Calculated properties

| crystal | symmetry | case | functional | remark | result |
|---|---|---|---|---|---|
| Cu$_2$S$_4$V | #111 | - | LDA | - | D(E) averaged from about 0.2 eV below to about 0.2 eV above E$_F$ 0.720 states/eV per atom; G$_{VRH}$ 10.60 GPa; Hill-averaged Young's modulus 28.82 GPa; C$_{11}$ 115.8 GPa; C$_{12}$ 18.60 GPa; C$_{13}$ 15.82 GPa |
| Ti2ZnN | P63/mmc | (10-10) surface, 5.2 Å film | PBEsol | - | D(E) averaged from about 0.2 eV below to about 0.2 eV above E$_F$ 0.809 states/eV per atom |
| Ta7Se12 | C2/m | sheet, 1 layer | rVV10 | - | D(E) averaged from about 0.2 eV below to about 0.2 eV above E$_F$ 0.520 states/eV per atom |
| ZrFeRhGa | F-43m | (110) surface, 8.6 Å film | LDA | - | D(E) averaged from about 0.2 eV below to about 0.2 eV above E$_F$ 0.835 states/eV per atom; spin polarisation of the electronic states near the Fermi level -57.45 %; max. atomic spin moment m$_s$ 2.005 μ_B |
| Mn$_2$SiY | #160 | (11$\bar{2}$0) slab, 11.5 Å slab | vdW-DF2 | - | D(E) averaged from about 0.2 eV below to about 0.2 eV above E$_F$ 0.859 states/eV per atom; spin polarisation of the electronic states near the Fermi level 3.37 %; max. atomic spin moment m$_s$ 1.719 μ_B |
| Ba$_2$InO$_4$ | #139 | - | mBEEF | - | D(E) averaged from about 0.2 eV below to about 0.2 eV above E$_F$ 1.083 states/eV per atom |
| Ge$_2$Mn$_2$Zr | - | (100) film, approximately 8 Å thick, indexed in the ordered unit cell, with Ni on the outermost Mn sites | HSE06 | - | D(E) averaged from about 0.2 eV below to about 0.2 eV above E$_F$ 0.354 states/eV per atom; spin polarisation of the electronic states near the Fermi level -20.31 %; max. atomic spin moment m$_s$ 3.668 μ_B |
| CuIn$_4$Pt$_2$ | #166 | - | HSE06 | - | D(E) averaged from about 0.2 eV below to about 0.2 eV above E$_F$ 0.376 states/eV per atom |
| AuC$_2$GaTi$_4$ | #187 | - | r2SCAN+SOC | - | D(E) averaged from about 0.2 eV below to about 0.2 eV above E$_F$ 0.612 states/eV per atom |
| I$_3$Ni | #148 | sheet, 1L | r2SCAN+rVV10 | doubtful: the cells may differ in a second way, such as a distortion that only some of them made, so their differences needn't come from the stated change | D(E) averaged from about 0.2 eV below to about 0.2 eV above E$_F$ 0.790 states/eV per atom |
| NbTi$_2$ | - | (001) film, thickness ≈ 13 Å, Zr substituted for the outermost Ti | LDA | - | D(E) averaged from about 0.2 eV below to about 0.2 eV above E$_F$ 1.371 states/eV per atom |
| LaPdSb$_2$ | #129 | (100) slab, 6.7 Å slab | HISS+SOC | - | D(E) averaged from about 0.2 eV below to about 0.2 eV above E$_F$ 0.523 states/eV per atom |
| C$_3$Ti$_2$W$_2$ | #12 | (110) slab, 8.7 Å slab | PBEsol | - | D(E) averaged from about 0.2 eV below to about 0.2 eV above E$_F$ 0.539 states/eV per atom |
| Fe$_2$Hf$_3$Si$_4$ | #12 | (010) slab, 7.8 Å slab | PBEsol | - | D(E) averaged from about 0.2 eV below to about 0.2 eV above E$_F$ 0.687 states/eV per atom; spin polarisation of the electronic states near the Fermi level -18.54 %; max. atomic spin moment m$_s$ 1.774 μ_B |
| UCuGe | P-6m2 | (11-20) surface, 8.2 Å film | LDA | - | D(E) averaged from about 0.2 eV below to about 0.2 eV above E$_F$ 2.935 states/eV per atom; spin polarisation of the electronic states near the Fermi level 66.48 %; max. atomic spin moment m$_s$ 2.026 μ_B |
| NbS$_2$Se$_2$W | #12 | sheet, 1L | HSE06+D3(BJ) | - | D(E) averaged from about 0.2 eV below to about 0.2 eV above E$_F$ 0.341 states/eV per atom |
| Au$_2$ScSi | #63 | (001) slab, 10.4 Å slab | PBEsol | - | D(E) averaged from about 0.2 eV below to about 0.2 eV above E$_F$ 0.558 states/eV per atom |
| C1 Mn2 Zn1 (11-20) | R-3m | 7.0-Å-thick slab | HSE06 | - | D(E) averaged from about 0.2 eV below to about 0.2 eV above E$_F$ 0.349 states/eV per atom; spin polarisation of the electronic states near the Fermi level -6.28 %; max. atomic spin moment m$_s$ 3.320 μ_B |
| GeS$_2$SiY$_4$ | #119 | - | HSE06 | - | D(E) averaged from about 0.2 eV below to about 0.2 eV above E$_F$ 0.120 states/eV per atom |
| GePd$_5$RuSi$_2$ | #38 | (110) slab, 5.2 Å slab | PBEsol | - | D(E) averaged from about 0.2 eV below to about 0.2 eV above E$_F$ 0.482 states/eV per atom |
| PtNi5Al6 | Cmmm | (010) surface, 18.5 Å film | r2SCAN | - | D(E) averaged from about 0.2 eV below to about 0.2 eV above E$_F$ 0.427 states/eV per atom |
| Ba$_2$CuO$_4$ | #139 | - | r2SCAN | - | D(E) averaged from about 0.2 eV below to about 0.2 eV above E$_F$ 0.439 states/eV per atom |
| ScHf2Zr3N6 | C2/m | (010) surface, 4.8 Å film | HISS | - | D(E) averaged from about 0.2 eV below to about 0.2 eV above E$_F$ 0.438 states/eV per atom |
| marcasite-type NiSe$_2$ | #58 | (100) slab, 9.7 Å slab | r2SCAN+rVV10 | - | D(E) averaged from about 0.2 eV below to about 0.2 eV above E$_F$ 0.726 states/eV per atom |